Within r²SCAN+rVV10 on r²SCAN geometries, the recoil ejection of HfCl from the surface of reconstructed, initially unterminated m-HfO2(001) with 2 Cl substituting for each O (2.8 per nm²) (outward normal recoil direction for the entire HfCl unit, held by 3 Hf-O and 1 Hf-Cl bonds to the surface, Hf 2.27 Å below the uppermost atom, 1.06 nm² slab at 0 K) (remark: not checked against measurements) is found to have a frozen-atom removal energy (to take neutral HfCl far away with every atom frozen) of 18.76 eV.
Within r²SCAN+rVV10 on r²SCAN geometries, the recoil ejection of F from the surface of initially clean Al(100) with 3.1 F atoms added per nm² (F recoil perpendicular to and away from the surface, outermost site, 1 F–Al surface bond, cell area 1.27 nm², 0 K) (remark: the same calculation in r2SCAN missed its lab check on differences between elements' cohesive energies) is found to have a frozen-atom removal energy (to take neutral F far away with every atom frozen) of 7.03 eV.
The recoil ejection of Br from the surface of initially clean asymmetric-dimer Si(100)-p(2×2) with Br added to a coverage of 10.2 × 10¹⁴ atoms/cm² (Br recoil perpendicular to and away from the surface, outermost site, 1 Br–Si surface bond, cell area 1.18 nm², 0 K) was studied in RPBE on r²SCAN geometries (remark: the same calculation in r2SCAN missed its lab check on differences between elements' cohesive energies), where its frozen-atom removal energy (to take neutral Br far away with every atom frozen) equals 3.09 eV.